Computed values

compound; space group; functional; spin moment per Fe atom [μ_B]
FeAl2O4; Fd-3m; BLYP; 3.18